Al₃Ni₄Mn (R-3m, #166)
functional: r2SCAN + spin-orbit coupling
magnetic anisotropy constant: -0.23 MJ/m³
magnetic anisotropy energy: -0.14 meV per magnetic atom

hexagonal gadolinium(III) chloride
functional: r2SCAN + spin-orbit coupling
magnetic anisotropy constant: -0.082 MJ/m³
magnetic anisotropy energy: -0.050 meV per magnetic atom

CrFeCo6 (P-6m2)
functional: r2SCAN + spin-orbit coupling
magnetic anisotropy constant: 0.50 MJ/m³
magnetic anisotropy energy: 0.034 meV per magnetic atom
magnetic anisotropy field: 1.1 T
magnetic hardness parameter: 0.67
bound on the energy product: 280 kJ/m³

VSbP₂O₈ (P2₁/m, #11)
functional: r2SCAN + spin-orbit coupling
magnetic anisotropy constant: 0.032 MJ/m³
magnetic anisotropy energy: 0.031 meV per magnetic atom

CoMg₂LaCa (P4/mmm, #123)
functional: r2SCAN + spin-orbit coupling
magnetic anisotropy constant: 0.11 MJ/m³
magnetic anisotropy energy: 0.091 meV per magnetic atom

CoCr₂C (Pnma, #62)
functional: r2SCAN + spin-orbit coupling
magnetic anisotropy constant: 0.63 MJ/m³
magnetic anisotropy energy: 0.078 meV per magnetic atom

ZnNbTi₆ (P4/mmm, #123)
functional: r2SCAN + spin-orbit coupling
magnetic anisotropy constant: 0.076 MJ/m³
magnetic anisotropy energy: 0.022 meV per magnetic atom
magnetic anisotropy field: 0.60 T
magnetic hardness parameter: 0.97
bound on the energy product: 20 kJ/m³

FeCoSi2 (P21)
functional: r2SCAN + spin-orbit coupling
magnetic anisotropy constant: 0.090 MJ/m³
magnetic anisotropy energy: 0.012 meV per magnetic atom
magnetic anisotropy field: 0.79 T
magnetic hardness parameter: 1.18
bound on the energy product: 16 kJ/m³